DFT results

With PBEsol, we obtain for Si: the Si(001) surface with 3 O added, structure b0fbe0 an energy difference ΔE with respect to the starting configuration of 0.80 eV.